Simulation summary

CoPd3 in P4/mmm, (001)-plane biaxial strain: +1%
functional: r2SCAN meta-GGA
average volume per atom: 14 A^3/atom